First-principles data

Crystal & Case & Theory & WBI of the Si–P bond to the leaving group & IAO atomic charge at the Si centre [e] & q_IAO(leaving P) [e] \\
\hline
the second transition state in the aqueous cleavage of the Si-P bond of SiH2(OH)-PH2 (a cluster model of phosphorus-doped silicon) by F⁻ & 3 further explicit waters, etchant at 1 mol/L, associative path; at this point: Si-P breaks & ωB97M-V/SMD//B3LYP-D4 & 0.21 & 1.38 & -0.61 \\
fourth transition state in the aqueous oxidation of the Si-P bond of SiH2(OH)-PH2 (a cluster model of phosphorus-doped silicon) by peracetic acid & 3 further explicit waters, etchant at 1 mol/L, multistep oxidation; at this point: Si-O forms & ωB97M-V/SMD//B3LYP-D4 & 0.84 & 0.99 & 1.00 \\